Computed values

O₄S₃SeTh₄ (I4mm)
functional: PBEsol
remark: doubtful
average ε∞: 7.823
directionally averaged long-wavelength refractive index: 2.797

zinc-blende ZnSe (F-43m)
functional: PBEsol
remark: doubtful
average ε∞: 7.447
experiment: electronic permittivity 5.8